DFT results

When the $\mathrm{Y_{Zr}}$–$\mathrm{v_{O}}$ complex in ordered Hf$_{0.5}$Zr$_{0.5}$O$_2$ [Pc] (O site, 1 Hf + 2 Zr neighbours at a mean 2.11 Å, net moment 0 μB at charge +1 and 1 μB at charge 0) is calculated with r²SCAN + one-dimensional multiphonon theory with HSE06 coupling (remark: from an extrapolated curve; other routes probably dominate; such values missed their lab check badly, and real capture can be far faster), the direct multiphonon capture cross-section at 300 K (electron capture at charge +1) is 2.3e-14 cm².